Computed values

double perovskite Sr$_{2}$AlNbO$_{6}$, Co replacing Al (Co$_{Al}$), 1 in 4 / HSE / calculated largest eigenvalue gap in the neighborhood of the Fermi level: 3.839 eV / calculated E$_{LUMO}$ − E$_{HOMO}$: 3.839 eV